Computed values

With PBEsol+DMFT at 600 K with a fixed double counting, paramagnetic, we obtain for GaRuO4 (P21/c) (double counting: fixed, bands: pbesol, kelvin: 600) a paramagnet's largest lasting local moment along one axis by DMFT of 1.54 μB and a largest instantaneous local moment along one axis by DMFT of 2.14 μB.
Calculations on Li4Ni5O10 (P-1) (double counting: following, bands: r2scan, kelvin: 600) with r2SCAN+DMFT at 600 K, paramagnetic yield a paramagnet's largest lasting local moment along one axis by DMFT of 1.81 μB.
With r2SCAN+DMFT at 600 K, paramagnetic, we obtain for Sr2CuTeO6 (I4/m) (double counting: following, kelvin: 600) a paramagnet's largest lasting local moment along one axis by DMFT of 0.85 μB and a largest instantaneous local moment along one axis by DMFT of 0.94 μB.
With r2SCAN+DMFT at 600 K, paramagnetic, we obtain for VO (Pmmn) (double counting: following, kelvin: 600) a paramagnet's largest lasting local moment along one axis by DMFT of 2.85 μB and a largest instantaneous local moment along one axis by DMFT of 2.93 μB.